Crystal & Space group & Case & Functional & Result \\
\hline
MnAu$_2$Ag$_6$ & P$\bar{1}$ & - & hybrid DFT (HSE06) & density of states within about 0.2 eV of the Fermi level 0.253 states/eV per atom; spin polarisation near the Fermi level -7.20 %; largest spin moment on one atom 4.550 μB \\
CeFeGa$_2$ & Cmcm & - & DFT (r2SCAN) & density 7.750 g/cm³; mean distance to the nearest neighbour 2.540 Å; lattice constant a 3.731 Å; lattice constant b 18.80 Å; lattice constant c 4.097 Å; mean distance from the Ga site to its first shell of neighbours 2.499 Å \\
PbSrTi$_2$O$_6$ & P4/mmm & at 4 gigapascals & DFT-PBEsol & volume 11.7 Å³/atom \\
Zn$_6$Se$_5$Te & P$\bar{3}$m1 & - & PET-MAD-S 1.6 (machine-learned potential) & formation energy -0.49 eV/atom \\